monoclinic Ta7S12 [C2/m]; r2SCAN+rVV10; mean atomic volume: 19 Å³/atom
orthorhombic NiPt2 [Pnma]; r2SCAN meta-GGA; mean atomic volume: 14 Å³/atom
LiB28N28 [P-1]; r2SCAN+D4; mean atomic volume: 9 Å³/atom
triclinic Mg11HfBeSi11As24 [P1]; r2SCANh; mean atomic volume: 23 Å³/atom
tetragonal KBi2 [P4/nmm]; r2SCAN+rVV10; mean atomic volume: 42 Å³/atom
orthorhombic ZrAgIn [Pnma]; r2SCAN meta-GGA; mean atomic volume: 21 Å³/atom
rhombohedral CaMg4Te5 [R-3m]; r2SCAN+rVV10; mean atomic volume: 27 Å³/atom
Ni7B3 [P63mc]; r2SCAN meta-GGA; mean atomic volume: 9 Å³/atom
cubic PtCuBe4 [F-43m]; MS2; mean atomic volume: 9 Å³/atom
orthorhombic LaTeI [Pnma]; r2SCAN+rVV10; mean atomic volume: 39 Å³/atom
rhombohedral Ba4PoO6 [R-3c]; r2SCAN meta-GGA; mean atomic volume: 19 Å³/atom
orthorhombic Cu2SiSe3 [Cmc21]; r2SCAN meta-GGA; mean atomic volume: 21 Å³/atom
tetragonal Ba4SrH4(CN2)3 [P4/mbm]; r2SCAN meta-GGA; mean atomic volume: 17 Å³/atom
monoclinic Cr7C5 [C2/m]; r2SCAN meta-GGA; mean atomic volume: 9 Å³/atom
hexagonal Na3CaPt6B2 [P6/mmm]; r2SCAN meta-GGA; mean atomic volume: 17 Å³/atom
cubic MnSc2O4 [Fd-3m]; r2SCAN+U; mean atomic volume: 12 Å³/atom